DFT results

r2SCAN meta-GGA run on Y2Pd4ZnGa3 (P-4m2) finished: minimum Pd–Ga interatomic distance = 2.47 Å, minimum Pd–Zn interatomic distance = 2.57 Å, minimum Y–Pd interatomic distance = 3.08 Å
r2SCAN meta-GGA run on Sc5Sn3As (P63/mcm) finished: electric field gradient V_zz at Sn = 12.0 ×10²¹ V/m², asymmetry parameter η of the Sn EFG tensor = 0.41, electric field gradient V_zz at As = 8.45 ×10²¹ V/m², asymmetry parameter η of the As EFG tensor = 0.00, As quadrupolar coupling constant C_Q (absolute value) = 63.5 MHz, As NQR frequency ν_NQR (highest line) = 31.8 MHz
r2SCAN meta-GGA run on TbCuB5O10 (Ibam) finished: Cu local moment (4f moments not included) = 0.71 μB
HSE06 hybrid DFT run on CaHAsO4·2H2O (Cc) finished: calculated band gap = 6.3 eV
r2SCAN meta-GGA run on SrCu2Al2 (I4/mmm) finished: electric field gradient V_zz at Sr = 2.36 ×10²¹ V/m², asymmetry parameter η of the Sr EFG tensor = 0.00, Sr quadrupolar coupling constant C_Q (absolute value) = 17.4 MHz, Sr NQR frequency ν_NQR (highest line) = 2.90 MHz, electric field gradient V_zz at Cu = -0.42 ×10²¹ V/m², asymmetry parameter η of the Cu EFG tensor = 0.00
r²SCAN shifted to the HSE06 gap run on orthorhombic CaHfO3 (Pnma) finished: n_a(589 nm) = 1.99, refractive index at 589 nm for light polarized along b = 1.98, refractive index along the c axis at 589 nm = 1.99
r2SCAN meta-GGA run on Na5LaMo4O16 (I41/a) finished: minimum Mo–O interatomic distance = 1.75 Å, minimum Na–O interatomic distance = 2.29 Å, minimum La–O interatomic distance = 2.49 Å
r²SCAN+rVV10 run on CuMnP2S6 (C2) finished: Cu 3d electron count per atom (filled states) = 9.6, centroid of the occupied Cu 3d PDOS (E_VBM = 0) = -2.35 eV, Mn 3d electron count per atom (filled states) = 5.3, centroid of the occupied Mn 3d PDOS (E_VBM = 0) = -3.00 eV, P 3p electron count per atom (filled states) = 2.9, S 3p electron count per atom (filled states) = 4.6
r2SCAN meta-GGA run on L12 LuAl3 finished: minimum Lu–Al interatomic distance = 2.94 Å
r²SCAN+rVV10 run on Ca3PbPo4 (Pmmm) finished: m_e* = 0.14 m_e
r²SCAN + spin-orbit coupling run on TlSH (Cmcm) finished: band gap E_g including spin-orbit coupling (r2SCAN) = 0.79 eV
r²SCAN+rVV10 run on La3AlS6 (Cmc21) finished: energy separation between the two highest valence bands = 0.13 eV